Relaxed structures from a DFT study of one H2O molecule in amorphous ZrSiO4

They can include metastable forms, forms that only their symmetry keeps from distorting, and reference structures, such as a clean host or a free molecule. Many lattices were held, and may come from another functional. Learned potentials proposed many of the starting structures, and made any amorphous part.

A cell of the film with one added H2O (2 H, 73 O, 18 Si and 18 Zr atoms), relaxed in r2SCAN+rVV10:
111
Lattice="11.0825 0.2648 -0.0684 0.2659 10.9718 -0.0419 -0.0773 -0.031 11.6373" pbc="T T T"
Zr 0.307 10.823 -0.008
O 0.685 8.217 0.426
O 9.751 4.158 0.642
O 4.664 3.527 0.797
O 1.24 5.101 0.918
Si 6.327 6.314 0.889
O 6.314 7.99 1.056
O 2.197 10.132 1.184
O 9.851 10.812 1.234
O 0.607 1.677 1.392
O 7.71 5.716 1.447
O 4.257 0.578 1.465
O 2.826 7.441 1.528
O 7.498 3.071 1.595
Zr 3.212 4.685 1.554
Si 1.696 8.602 1.621
Zr 5.777 2.023 1.714
Si 8.528 4.301 1.681
O 5.08 5.937 1.894
Si 3.383 10.778 2.174
O 7.026 0.329 2.537
Si 8.925 11.101 2.496
O 2.375 3.198 2.585
Si 1.358 1.987 2.845
O 0.884 8.875 2.967
O 3.655 9.387 3.037
Zr 4.35 7.443 3.111
O 9.141 4.534 3.2
O 2.275 0.684 3.312
O 9.229 1.413 3.33
O 5.238 2.764 3.447
O 3.071 5.735 3.456
H 7.543 6.31 3.579
O 8.939 9.817 3.572
O 0.596 4.915 3.74
O 9.754 7.091 3.763
Si 10.129 5.522 4.019
O 6.065 8.36 3.958
O 0.373 2.162 4.117
O 6.893 6.02 4.246
O 5.077 11.051 4.177
Zr 10.659 8.808 4.285
Zr 6.929 10.215 4.429
H 7.046 5.085 4.473
Si 1.811 5.667 4.495
Si 10.173 1.598 4.619
O 1.128 7.113 4.911
O 3.855 7.7 5.13
O 10.893 11.061 5.103
Zr 4.865 1.904 5.179
Zr 3.676 9.827 5.192
O 6.789 1.035 5.547
O 10.041 5.27 5.627
O 9.392 2.311 5.815
Zr 5.964 7.274 5.908
O 3.067 2.829 6.028
O 2.325 5.296 5.979
O 5.14 5.534 5.983
O 1.91 9.375 5.991
O 7.776 9.355 6.141
O 5.345 9.37 6.244
O 7.69 4.459 6.406
O 10.345 8.796 6.402
O 3.693 0.53 6.547
O 8.276 6.978 6.556
Si 8.884 5.446 6.723
Zr 7.635 2.51 6.8
O 5.581 2.981 6.753
Zr 1.91 7.322 6.853
Si 8.843 8.489 6.938
Zr 3.992 4.474 7.113
Zr 0.403 10.476 7.146
Si 2.758 1.707 7.22
O 1.275 1.108 7.371
O 0.503 6.332 7.832
O 5.811 7.478 7.942
O 3.339 6.462 7.975
O 9.733 0.472 8.25
O 9.384 5.343 8.268
O 1.252 8.892 8.331
Zr 5.563 9.509 8.252
O 3.314 2.482 8.537
O 8.739 8.664 8.53
O 8.459 2.672 8.606
O 3.684 9.73 8.654
O 6.309 0.127 8.923
Si 10.689 6.003 8.922
O 4.756 4.632 9.043
Si 9.246 1.516 9.407
Si 2.356 9.293 9.477
Zr 4.559 6.627 9.687
O 0.456 4.822 10.029
O 10.397 7.247 10
Si 9.413 8.593 10.017
O 2.753 7.885 10.242
O 5.591 8.521 10.194
O 10.239 9.9 10.345
O 1.755 10.497 10.324
Si 6.603 0.647 10.429
O 10.538 1.875 10.412
Zr 4.068 3.237 10.399
O 8.169 1.011 10.519
O 5.607 1.841 10.868
O 5.971 5.944 11
O 8.176 8.314 11.014
O 3.269 5.499 11.07
O 2.289 2.97 11.209
Zr 1.413 6.49 11.193
Si 6.674 8.825 11.372
O 6.671 10.435 11.51
Zr 0.342 3.279 11.583

A cell of the film with one added H2O (2 H, 73 O, 18 Si and 18 Zr atoms), relaxed in r2SCAN+rVV10:
111
Lattice="11.0825 0.2648 -0.0684 0.2659 10.9718 -0.0419 -0.0773 -0.031 11.6373" pbc="T T T"
O 9.479 4.122 0.048
Zr 0.303 10.765 0.025
O 0.851 8.014 0.302
O 1.245 5.11 0.742
O 4.498 3.539 0.821
Si 6.315 6.354 1.032
O 6.305 8.034 1.194
O 2.225 9.981 1.215
O 9.889 10.677 1.333
O 0.554 1.6 1.387
Si 8.521 4.286 1.355
O 7.735 5.725 1.398
O 4.282 0.486 1.483
O 7.454 3.081 1.499
Zr 5.73 2.018 1.644
Zr 3.126 4.819 1.593
O 2.994 7.319 1.579
Si 1.774 8.397 1.557
O 5.144 5.897 2.096
Si 3.392 10.684 2.172
O 2.229 3.242 2.446
O 9.611 4.5 2.547
O 7.034 0.24 2.578
Si 8.938 11.038 2.563
Si 1.339 1.955 2.808
O 0.995 8.611 2.943
O 3.718 9.353 3.108
O 2.304 0.675 3.267
O 9.204 1.42 3.313
Zr 4.32 7.381 3.282
O 5.167 2.627 3.409
O 9.979 7.151 3.542
O 2.929 5.705 3.581
Si 10.072 5.537 3.692
O 8.974 9.805 3.719
O 0.523 4.796 4.044
O 0.388 2.125 4.099
O 6.04 8.196 4.302
O 5.132 10.89 4.344
Zr 10.813 8.793 4.354
Zr 6.982 10.161 4.487
Si 10.136 1.661 4.602
Si 1.736 5.592 4.707
O 9.149 5.178 4.958
Zr 4.919 1.82 5.169
O 0.989 6.984 5.227
O 3.623 7.673 5.182
Zr 3.518 9.822 5.248
O 10.822 11.154 5.152
O 6.878 1.026 5.527
O 5.229 5.456 5.71
O 9.365 2.457 5.766
O 1.624 9.341 5.756
O 3.137 2.865 5.91
O 2.316 5.246 6.183
Zr 5.613 7.286 6.215
Si 8.774 5.585 6.441
O 8.079 7.092 6.431
O 3.569 0.566 6.481
O 10.101 8.908 6.461
O 7.383 9.467 6.486
O 5.652 2.953 6.709
O 4.777 9.187 6.676
Zr 7.694 2.535 6.855
Zr 4.137 4.438 7.037
O 7.722 4.528 6.97
Zr 2.002 7.305 7.011
Si 8.618 8.558 7.017
Si 2.703 1.805 7.13
Zr 0.369 10.534 7.141
O 1.212 1.211 7.307
O 10.105 5.769 7.358
O 3.775 6.632 7.683
O 9.667 0.478 8.249
O 6.06 7.477 8.192
O 1.634 9.121 8.189
O 3.308 2.626 8.4
Zr 5.746 9.555 8.413
O 1.012 6.429 8.585
O 8.568 8.662 8.63
O 8.58 2.726 8.686
O 6.408 0.294 8.915
Si 10.544 5.891 8.922
H 8.687 4.313 9.01
O 4.835 4.653 8.981
O 3.963 10.112 9.04
Si 9.289 1.497 9.471
O 8.957 5.165 9.469
Si 2.586 9.431 9.511
Zr 4.723 6.644 9.681
O 0.333 4.622 9.971
O 10.257 7.193 9.971
O 2.921 7.897 10.085
Si 9.347 8.552 10.075
O 5.633 8.539 10.326
O 10.598 1.769 10.44
Zr 3.998 3.307 10.376
O 10.231 9.842 10.354
O 1.749 10.437 10.407
Si 6.621 0.737 10.459
H 9.047 4.839 10.452
O 8.192 1.07 10.599
Zr 1.444 6.423 10.766
O 5.597 1.916 10.895
O 3.251 5.405 10.9
O 2.204 2.811 10.984
O 5.882 5.963 11.156
O 8.178 8.352 11.173
Si 6.684 8.882 11.512
O 6.67 10.507 11.526
Zr 0.386 3.266 11.598

A cell of the film with one added H2O (2 H, 73 O, 18 Si and 18 Zr atoms), relaxed in r2SCAN+rVV10:
111
Lattice="11.0825 0.2648 -0.0684 0.2659 10.9718 -0.0419 -0.0773 -0.031 11.6373" pbc="T T T"
Zr 0.339 10.858 0.032
O 0.761 8.309 0.376
O 4.651 3.532 0.798
O 1.204 5.235 0.881
Si 6.418 6.284 0.948
O 6.405 7.967 1.143
O 2.28 10.15 1.167
O 0.668 1.61 1.349
O 10.001 4.009 1.302
O 7.851 5.627 1.3
O 9.882 10.796 1.293
O 4.344 0.556 1.478
Zr 3.15 4.671 1.503
O 2.914 7.479 1.468
Si 1.765 8.625 1.592
Zr 5.781 2.054 1.718
O 7.502 3.091 1.762
Si 8.559 4.283 1.973
O 5.197 5.897 1.987
Si 3.449 10.773 2.159
Si 8.956 11.124 2.543
O 7.049 0.3 2.572
O 2.344 3.222 2.567
Si 1.377 1.966 2.797
O 0.973 8.859 2.952
O 3.766 9.391 3.017
Zr 4.357 7.402 3.118
O 2.352 0.69 3.306
O 9.228 1.482 3.328
O 2.98 5.755 3.386
O 5.143 2.641 3.475
O 8.906 4.724 3.505
O 8.994 9.884 3.684
O 0.495 4.92 3.784
O 9.821 7.255 3.797
O 0.418 2.164 4.082
Si 10.065 5.681 4.11
O 6.093 8.233 4.22
O 5.161 10.915 4.331
Zr 10.815 8.901 4.375
Zr 7.01 10.184 4.45
Si 1.764 5.637 4.483
Si 10.184 1.692 4.606
O 1.093 7.069 4.971
O 3.69 7.687 5.043
O 10.863 11.178 5.143
Zr 4.913 1.83 5.233
Zr 3.542 9.844 5.16
O 6.884 1.049 5.536
O 5.237 5.49 5.699
O 10.045 5.475 5.724
O 1.662 9.365 5.728
O 9.43 2.476 5.778
O 2.39 5.29 5.94
O 3.125 2.859 6.1
Zr 5.678 7.327 6.124
O 10.078 8.993 6.432
O 3.583 0.534 6.477
O 8.12 7.101 6.467
O 7.345 9.445 6.461
O 7.695 4.54 6.585
O 4.72 9.14 6.636
Si 8.826 5.625 6.738
Zr 7.717 2.579 6.798
O 5.641 2.981 6.752
Zr 2.087 7.374 6.77
Zr 4.125 4.506 6.989
Si 8.618 8.594 7.004
Si 2.731 1.718 7.247
Zr 0.355 10.53 7.163
O 1.222 1.165 7.354
O 3.706 6.585 7.699
O 0.71 6.494 7.872
O 6.021 7.462 8.14
O 1.594 9.084 8.144
O 9.654 0.539 8.227
O 9.429 5.654 8.241
Zr 5.693 9.518 8.394
O 3.289 2.355 8.626
O 8.56 2.789 8.636
O 8.636 8.676 8.611
O 6.415 0.204 8.929
Si 10.797 6.162 8.889
O 4.697 4.614 9.009
O 3.92 10.076 9.009
Si 9.264 1.557 9.442
Si 2.525 9.421 9.465
H 8.816 4.048 9.733
Zr 4.661 6.61 9.698
O 0.581 4.951 9.962
O 10.495 7.389 9.975
O 2.849 7.906 10.082
Si 9.418 8.657 10.053
O 5.638 8.512 10.312
O 10.174 10.012 10.335
O 1.7 10.476 10.322
O 10.564 1.9 10.426
Zr 3.974 3.219 10.4
Si 6.623 0.695 10.458
O 8.161 1.166 10.572
O 9.23 4.411 10.556
O 5.58 1.847 10.9
O 6.018 5.941 11.047
H 8.553 4.857 11.093
O 3.316 5.541 11.055
Zr 1.489 6.573 11.139
O 8.246 8.295 11.108
O 2.213 3.115 11.309
Si 6.747 8.827 11.459
O 6.76 10.447 11.518
Zr 0.175 3.428 11.585

A cell of the film with one added H2O (2 H, 73 O, 18 Si and 18 Zr atoms), relaxed in r2SCAN+rVV10:
111
Lattice="11.0825 0.2648 -0.0684 0.2659 10.9718 -0.0419 -0.0773 -0.031 11.6373" pbc="T T T"
Zr 0.265 10.743 -0.037
H 9.359 6.981 0.411
O 0.682 8.533 0.439
O 9.719 3.954 0.608
O 4.715 3.489 0.722
Si 6.282 6.189 0.842
O 10.206 6.757 0.834
O 1.201 4.938 0.998
O 6.333 7.861 1.006
O 2.343 10.206 1.095
O 9.805 10.802 1.205
O 7.698 5.586 1.269
O 4.355 0.579 1.413
O 0.63 1.596 1.371
Zr 3.199 4.558 1.496
O 2.669 7.443 1.558
Si 1.746 8.764 1.631
Zr 5.779 2.049 1.743
O 7.513 2.998 1.674
Si 8.536 4.228 1.66
H 10.092 6.981 1.789
O 5.082 5.849 1.909
Si 3.5 10.781 2.128
O 7.021 0.294 2.526
Si 8.92 11.088 2.482
O 2.426 3.087 2.588
Si 1.389 1.894 2.814
O 3.769 9.35 2.919
O 0.986 9.09 3.001
O 9.166 4.559 3.138
Zr 4.332 7.372 3.082
O 2.346 0.608 3.304
O 9.221 1.408 3.305
O 3.06 5.683 3.38
O 5.149 2.727 3.486
O 9.922 7.112 3.532
O 8.96 9.798 3.557
O 0.624 4.835 3.747
Si 10.159 5.538 3.937
O 6.126 8.207 3.965
O 0.416 2.082 4.089
O 5.093 11.012 4.14
Zr 10.74 8.849 4.26
Si 1.83 5.64 4.443
Zr 6.919 10.195 4.359
Si 10.175 1.593 4.583
O 1.133 7.081 4.865
O 3.764 7.717 5.036
Zr 3.572 9.834 5.071
O 10.844 11.055 5.086
Zr 4.87 1.864 5.221
O 6.782 1.038 5.515
O 10.041 5.368 5.547
O 5.275 5.577 5.701
O 9.426 2.353 5.769
O 2.435 5.321 5.907
Zr 5.938 7.384 5.934
O 1.812 9.363 5.891
O 7.658 9.381 6.107
O 3.098 2.879 6.324
O 8.222 7.004 6.344
O 10.266 8.785 6.309
O 5.158 9.353 6.255
O 3.57 0.514 6.383
O 7.722 4.479 6.429
Si 8.886 5.511 6.642
O 5.618 3.026 6.74
Zr 7.684 2.54 6.76
Zr 1.99 7.343 6.782
Si 8.763 8.498 6.832
Zr 4.133 4.601 6.965
Zr 0.336 10.477 7.126
Si 2.751 1.596 7.312
O 1.226 1.086 7.378
O 0.742 6.213 7.833
O 3.59 6.625 7.808
O 6.08 7.572 7.902
O 9.645 0.476 8.186
O 9.442 5.524 8.168
O 1.131 8.854 8.22
Zr 5.468 9.435 8.272
O 8.728 8.636 8.418
O 8.471 2.707 8.583
O 3.555 9.59 8.613
O 3.406 1.855 8.759
Si 10.789 6.037 8.875
O 6.56 10.976 8.893
O 4.377 4.508 9.044
Si 9.23 1.521 9.377
Si 2.204 9.208 9.412
Zr 4.267 6.508 9.833
O 10.476 7.338 9.884
Si 9.364 8.574 9.9
O 0.367 4.847 10.105
O 2.471 7.777 10.181
O 5.413 8.417 10.224
O 1.638 10.45 10.221
Zr 4.058 2.925 10.342
O 10.082 9.912 10.311
Si 6.636 0.518 10.432
O 10.54 1.842 10.353
O 8.157 1.016 10.486
O 8.118 8.104 10.849
O 5.645 1.689 10.922
O 5.818 5.848 10.961
O 3.089 5.627 11.226
O 2.329 2.958 11.255
Si 6.63 8.664 11.287
Zr 1.142 6.532 11.451
O 6.766 10.259 11.462
Zr 0.325 3.221 11.565

A cell of the film with one added H2O (2 H, 73 O, 18 Si and 18 Zr atoms), relaxed in r2SCAN+rVV10:
111
Lattice="11.027 0.1144 0.3811 0.112 11.259 0.0168 0.3667 0.0094 11.611" pbc="T T T"
Zr 1.839 8.1 0.54
Zr 9.734 7.767 0.58
O 3.097 1.93 0.788
O 6.352 1.738 0.901
O 4.948 10.202 0.882
O 2.198 4.235 0.955
Zr 10.194 1.647 1.093
Si 8.972 4.418 1.08
O 9.965 5.728 1.095
O 3.811 7.231 1.059
Zr 3.382 11.095 1.403
O 7.499 4.985 1.453
O 7.901 8.355 1.465
O 0.165 0.16 1.836
O 1.173 6.647 1.771
O 10.992 8.991 1.828
O 10 3.544 2.058
O 7.104 10.661 2.081
Si 7 1.013 2.167
O 2.698 9.366 2.189
Zr 0.556 4.884 2.253
O 8.559 1.411 2.473
O 5.145 4.384 2.456
Zr 3.456 3.32 2.585
Si 6.436 5.365 2.647
O 5.952 6.919 2.754
O 4.045 1.182 2.893
Zr 4.218 8.101 2.904
O 1.337 2.859 3.011
Si 10.907 10.125 2.981
O 9.331 10.16 3.427
O 2.464 4.985 3.504
Zr 7.551 8.903 3.544
O 6.475 1.418 3.7
O 8.877 7.357 3.669
O 5.358 9.416 3.821
O 7.386 5.105 3.982
O 0.661 9.763 4.021
Si 4.917 1.417 4.248
O 10.146 5.138 4.308
Si 0.872 2.18 4.436
Si 8.704 5.969 4.439
O 3.193 7.404 4.389
Zr 8.715 0.647 4.504
O 10.482 1.543 4.614
O 4.434 2.92 4.64
Si 2.705 5.928 4.803
O 2.128 1.246 4.875
O 7.392 10.469 5.13
O 6.86 8.006 5.353
O 4.671 0.42 5.47
O 1.232 6.077 5.533
O 0.706 3.317 5.593
O 3.816 5.313 5.775
Zr 5.629 9.659 5.929
Si 11.253 9.946 5.983
O 9.756 10.562 6.037
O 8.676 6.074 6.079
O 8.199 1.438 6.281
Zr 2.742 0.377 6.54
Zr 10.437 4.838 6.493
O 1.117 10.807 6.509
Zr 4.68 3.802 6.64
O 11.266 8.479 6.657
O 3.672 9.81 6.677
O 6.597 3.369 6.811
Si 0.943 7.05 6.878
Zr 7.333 7.311 7.243
Si 7.937 2.65 7.338
O 9.182 3.656 7.422
O 3.525 2.275 7.507
O 5.455 8.126 7.46
O 2.341 7.201 7.593
Zr 8.432 10.877 7.58
O 6.314 10.928 7.669
O 8.22 8.895 7.831
O 10.872 6.189 7.968
O 4.858 4.735 8.378
Zr 3.612 8.506 8.407
O 7.885 1.701 8.673
O 7.095 6.068 8.856
O 1.945 9.556 8.924
O 9.864 10.971 8.912
O 2.45 0.77 9.144
Si 3.58 1.959 9.117
Si 5.755 11.086 9.207
O 4.595 10.051 9.427
O 5.049 1.361 9.474
Si 5.992 5.051 9.493
H 9.961 6.535 9.621
O 6.709 3.72 10.043
H 8.414 6.535 9.961
Si 1.965 10.713 9.993
O 3.184 3.176 10.084
O 7.036 11.043 10.235
O 9.312 6.701 10.346
O 3.609 7.683 10.353
Si 9.977 10.829 10.483
O 0.468 11.073 10.554
Zr 7.573 2.129 10.694
O 5.28 5.668 10.815
O 0.775 7.733 10.85
O 6.238 8.074 11.088
O 9.326 9.476 11.078
Si 4.906 7.175 11.209
O 9.167 0.78 11.351
O 1.037 2.403 11.369
O 2.678 10.359 11.404
O 9.131 3.297 11.533
Si 2.517 2.968 11.557
Zr 7.196 9.62 11.856

A cell of the film with one added H2O (2 H, 73 O, 18 Si and 18 Zr atoms), relaxed in r2SCAN+rVV10:
111
Lattice="11.027 0.1144 0.3811 0.112 11.259 0.0168 0.3667 0.0094 11.611" pbc="T T T"
Zr 6.844 9.504 0.272
Zr 1.818 8.178 0.487
O 3.11 1.908 0.839
Si 8.867 4.556 0.825
Zr 9.834 7.785 0.785
O 6.314 1.763 0.939
Zr 10.11 1.73 1.075
O 2.23 4.202 1.057
O 3.695 7.128 1.053
O 4.963 9.925 1.085
Zr 3.441 11.058 1.395
O 7.431 4.914 1.467
O 0.668 6.533 1.459
O 7.918 8.36 1.535
O 0.103 0.247 1.827
O 10.043 3.959 1.849
O 11.108 9.051 1.946
O 7.176 10.702 2.041
Si 7.021 1.046 2.181
O 2.671 9.383 2.172
Zr 0.613 4.835 2.391
O 8.559 1.546 2.519
O 5.137 4.334 2.512
Zr 3.47 3.265 2.61
Si 6.422 5.328 2.667
O 5.924 6.876 2.716
Zr 4.317 8.173 2.801
O 4.06 1.127 2.927
Si 10.955 10.23 3.033
O 1.355 2.829 3.073
O 2.508 5.011 3.515
O 9.368 10.19 3.461
O 8.923 7.312 3.622
Zr 7.609 8.925 3.613
O 6.487 1.386 3.729
O 5.459 9.4 3.854
O 7.378 5.112 4.005
O 0.726 9.904 4.064
Si 4.933 1.357 4.284
O 3.298 7.418 4.287
O 10.153 5.107 4.35
Zr 8.737 0.67 4.539
Si 0.916 2.153 4.514
Si 8.709 5.957 4.454
O 10.52 1.534 4.66
O 4.474 2.877 4.678
Si 2.815 5.974 4.793
O 2.183 1.256 4.954
O 7.433 10.488 5.18
O 6.938 7.983 5.386
O 4.705 0.386 5.514
O 1.334 6.129 5.507
O 0.727 3.332 5.625
O 3.907 5.35 5.798
Zr 5.673 9.666 5.978
Si 11.299 10.023 6.026
O 8.706 6.076 6.088
O 9.766 10.528 6.051
O 8.311 1.446 6.329
O 0.371 8.423 6.277
Zr 10.474 4.858 6.514
Zr 4.795 3.779 6.555
O 1.073 10.926 6.582
Zr 2.76 0.376 6.661
O 3.678 9.797 6.663
O 6.683 3.333 6.752
Si 1.054 7.09 6.857
Zr 7.29 7.227 7.292
O 3.568 2.253 7.371
Si 8.011 2.654 7.368
O 9.223 3.698 7.495
O 5.478 8.227 7.49
O 2.429 7.219 7.621
Zr 8.441 10.834 7.592
O 6.324 11 7.722
O 8.123 8.911 7.815
O 10.985 6.223 7.931
O 6.185 5.705 8.176
Zr 3.648 8.592 8.422
O 7.902 1.724 8.708
O 4.708 3.78 8.664
H 9.601 6.551 8.818
O 2.029 9.726 8.876
Si 3.777 2.282 9.045
O 8.626 6.507 9.003
O 9.83 10.887 8.964
O 2.617 0.912 9.111
Si 5.772 11.152 9.263
Si 5.756 4.796 9.431
H 8.462 5.637 9.405
O 4.643 10.088 9.498
O 5.136 1.445 9.566
Si 2.047 10.895 9.95
O 6.919 3.899 10.093
O 3.043 3.2 10.168
O 7.017 11.057 10.343
O 3.565 7.76 10.383
Si 10.019 10.798 10.531
O 0.512 11.162 10.504
O 5.044 5.598 10.643
Zr 7.506 2.09 10.695
O 0.736 7.981 10.833
O 6.211 7.924 11.144
Si 4.823 7.097 11.199
O 9.382 9.442 11.177
O 9.158 0.758 11.365
O 2.717 10.445 11.386
O 1.014 2.408 11.483
O 9.083 3.206 11.537
Si 2.498 2.946 11.637
O 9.766 5.933 11.785

A cell of the film with one added H2O (2 H, 73 O, 18 Si and 18 Zr atoms), relaxed in r2SCAN+rVV10:
111
Lattice="11.027 0.1144 0.3811 0.112 11.259 0.0168 0.3667 0.0094 11.611" pbc="T T T"
Zr 6.88 9.616 0.26
Zr 1.833 8.112 0.475
Zr 9.845 7.783 0.616
O 5.006 10.421 0.731
Si 8.835 4.566 0.75
O 6.312 1.762 0.9
O 3.034 1.938 0.918
Zr 10.123 1.814 1.007
O 2.212 4.247 1.076
O 3.691 7.107 1.082
O 7.401 4.909 1.401
O 0.584 6.544 1.444
Zr 3.416 11.08 1.407
O 7.985 8.411 1.483
O 0.081 0.289 1.756
O 10.014 3.981 1.797
O 11.071 9.086 1.774
O 7.126 10.711 2.071
Si 6.986 1.067 2.164
O 2.819 9.309 2.192
Zr 0.579 4.852 2.379
O 8.538 1.553 2.461
O 5.123 4.318 2.509
Si 6.422 5.293 2.635
Zr 3.444 3.269 2.658
O 5.945 6.85 2.728
Zr 4.237 8.007 2.943
Si 10.878 10.236 2.874
O 4.006 1.102 2.962
O 1.333 2.873 3.154
O 9.319 10.209 3.365
O 2.475 5.072 3.509
Zr 7.581 8.903 3.538
O 8.885 7.305 3.635
O 6.45 1.418 3.712
O 5.404 9.364 3.777
O 7.404 5.05 3.947
O 0.647 9.767 3.864
Si 4.896 1.361 4.3
O 10.148 5.096 4.359
Si 8.694 5.929 4.427
Zr 8.692 0.673 4.473
Si 0.846 2.154 4.548
O 3.251 7.381 4.496
O 10.463 1.554 4.617
O 4.382 2.865 4.676
Si 2.748 5.899 4.888
O 2.07 1.224 5.045
O 7.415 10.474 5.094
O 6.904 8.008 5.362
O 4.672 0.396 5.541
O 1.283 6.003 5.614
O 0.63 3.246 5.752
Si 11.197 9.787 5.799
O 3.819 5.217 5.85
Zr 5.669 9.653 5.924
O 9.789 10.573 5.987
O 8.634 6.038 6.065
O 8.238 1.427 6.274
O 1.238 10.372 6.331
O 11.036 8.282 6.37
Zr 10.374 4.855 6.563
O 3.758 9.733 6.65
Zr 2.629 0.228 6.67
Zr 4.626 3.653 6.719
O 6.548 3.264 6.824
Si 0.852 7.073 6.842
H 0.662 2.137 7.192
Si 7.92 2.611 7.344
Zr 7.377 7.304 7.27
O 9.126 3.654 7.465
O 5.487 8.122 7.49
O 2.163 7.479 7.622
Zr 8.498 10.854 7.571
O 3.588 2.105 7.738
O 6.38 10.929 7.658
O 0.935 1.373 7.754
O 8.277 8.908 7.856
O 10.824 6.198 7.958
H 11.179 0.909 8.298
O 4.83 4.62 8.416
Zr 3.663 8.575 8.385
O 7.932 1.643 8.66
O 2.194 10.077 8.722
O 7.024 6.032 8.757
O 9.986 11.009 8.896
Si 5.862 11.072 9.208
Si 3.774 2.007 9.365
O 4.691 10.061 9.444
Si 5.991 5.027 9.48
O 5.289 1.387 9.601
O 2.736 0.949 9.971
O 6.756 3.723 10.034
Si 2.058 10.816 10.122
O 7.173 10.96 10.187
O 3.402 3.308 10.257
O 3.623 7.704 10.349
Si 10.031 10.813 10.485
O 0.513 11.107 10.556
Zr 7.479 2.05 10.652
O 0.812 7.926 10.73
O 5.289 5.67 10.795
O 9.385 9.426 11.026
O 9.172 0.745 11.344
Si 4.87 7.138 11.258
O 6.179 8.076 11.288
O 1.037 2.538 11.383
O 9.067 3.201 11.482
O 2.637 10.129 11.473
Si 2.547 3.015 11.621
O 9.738 5.931 11.699

A cell of the film with one added H2O (2 H, 73 O, 18 Si and 18 Zr atoms), relaxed in r2SCAN+rVV10:
111
Lattice="11.027 0.1144 0.3811 0.112 11.259 0.0168 0.3667 0.0094 11.611" pbc="T T T"
Zr 6.892 9.527 0.319
Zr 1.82 8.145 0.476
Si 8.822 4.525 0.733
O 3.093 1.869 0.758
Zr 9.838 7.752 0.783
O 6.313 1.736 0.924
Zr 10.166 1.725 1.026
O 2.24 4.189 0.953
O 3.689 7.13 1.02
O 4.971 9.882 1.183
O 7.4 4.851 1.423
O 0.624 6.498 1.433
Zr 3.437 11.04 1.389
O 7.954 8.368 1.572
O 10.017 3.894 1.733
O 0.12 0.244 1.805
O 11.117 9.034 1.939
O 7.185 10.709 2.082
Si 7.054 1.057 2.161
O 2.669 9.403 2.184
Zr 0.551 4.771 2.299
O 8.595 1.546 2.476
Zr 3.451 3.221 2.532
O 5.104 4.299 2.47
Si 6.401 5.28 2.627
O 5.906 6.829 2.691
Zr 4.381 8.214 2.677
O 4.108 1.13 2.859
O 1.282 2.758 2.922
Si 10.97 10.224 3.015
O 2.404 4.877 3.433
O 9.391 10.182 3.472
O 8.906 7.273 3.641
O 6.525 1.421 3.712
Zr 7.632 8.906 3.663
O 3.061 7.338 3.939
O 5.492 9.326 3.887
O 7.359 5.063 3.965
O 0.753 9.909 4.041
Si 4.961 1.383 4.23
O 10.133 5.043 4.283
Si 0.893 2.15 4.406
Si 8.693 5.896 4.432
Zr 8.723 0.667 4.515
O 10.476 1.563 4.641
O 4.427 2.864 4.648
Si 2.721 5.91 4.622
O 2.16 1.216 4.787
H 3.535 8.008 5.236
O 7.462 10.454 5.19
O 4.713 0.362 5.424
O 0.794 3.314 5.543
O 3.959 5.418 5.546
O 1.347 6.081 5.496
O 7.003 7.995 5.484
Si 0.32 9.884 5.623
H 4.514 7.056 5.965
O 4.192 7.986 5.99
Zr 5.712 9.638 6.045
O 8.701 6 6.063
O 9.847 10.601 6.066
O 0.39 8.382 6.21
O 8.195 1.426 6.281
Zr 2.805 0.496 6.535
Zr 10.457 4.798 6.486
Zr 4.721 3.858 6.578
O 1.222 10.83 6.554
O 6.588 3.332 6.835
Si 1.001 7.032 6.859
O 3.867 10.108 7.027
Si 7.95 2.624 7.348
O 9.211 3.608 7.406
Zr 7.522 7.316 7.395
O 3.601 2.319 7.517
Zr 8.536 10.861 7.615
O 2.324 7.163 7.705
O 5.736 8.21 7.768
O 6.425 10.876 7.757
O 10.882 6.18 7.85
O 8.462 8.905 7.921
O 4.849 4.811 8.286
Zr 3.677 8.511 8.381
O 7.924 1.668 8.675
O 7.163 5.935 8.813
O 2.005 9.54 8.938
O 9.913 10.974 8.993
Si 3.652 1.948 9.122
O 2.499 0.781 9.16
Si 5.795 11.006 9.267
Si 5.997 5.02 9.441
O 5.101 1.306 9.476
O 4.658 9.985 9.597
O 6.584 3.624 10.003
Si 2 10.709 9.984
O 3.266 3.17 10.085
O 3.596 7.693 10.341
O 7.033 11.03 10.359
Si 10.016 10.769 10.557
O 0.513 11.064 10.583
Zr 7.479 2.042 10.663
O 5.255 5.644 10.745
O 0.741 7.948 10.836
O 9.367 9.398 11.144
Si 4.869 7.127 11.194
O 6.224 8.008 11.21
O 1.057 2.41 11.311
O 9.173 0.717 11.41
O 9.041 3.201 11.417
O 2.72 10.331 11.405
Si 2.542 2.947 11.527
O 9.727 5.929 11.77
